DFT results

Crystal, Method, Remark, Barrier height from the adsorbed reactant to the transition state [eV]
"splitting of cyclo[CH(SiH2)CHCHCHCH] into cyclo[CH(SiH)CHCHCHCH] and atomic hydrogen on silicon-terminated IrSi(011) (all species adsorbed, axes b < a < c)", RPBE//rev-vdW-DF2, -, 0.11
*CH2C(C)CH → *CHC(C)CH + *H over Mo(111), rev-vdW-DF2, this method missed its lab check, 0.77